bare TiN(100) compared with a-Si$_{3}$N$_{4}$ terminated by 4.3 NH$_{2}$ and 4.3 NH groups per nm², initial uptake of bis(ethylcyclopentadienyl)ruthenium after the inhibitor dichlorodimethylsilane (100 Pa; a layer with a one-molecule gap in each cell wherever it stays), partial pressure of the precursor: 10 Pa by transition-state theory on optB88-vdW//r²SCAN+rVV10 (no better than guessing on published processes) (remark: r2SCAN+rVV10 missed its lab check on sticking probabilities; first steps on ideal surfaces, not a film's selectivity; one patch of a glass that a learned potential made; the limits are for a further step that takes 1 s or no time; the slab has a lower form; this approach missed its lab check on selectivity; uptake on TiN(100) may be too high) => lower end of the estimated range of log10 of the TiN(100) versus Si$_{3}$N$_{4}$ uptake-rate ratio at 250 °C 13.8, lower end of the estimated range of log10 of the TiN(100) versus Si$_{3}$N$_{4}$ uptake-rate ratio at 350 °C 11.7, upper limit of the common logarithm of the ratio of the uptake rate on the (100) surface of TiN to that on Si$_{3}$N$_{4}$ at 250 °C 16.2, upper limit of the common logarithm of the ratio of the uptake rate on the (100) surface of TiN to that on Si$_{3}$N$_{4}$ at 350 °C 13.7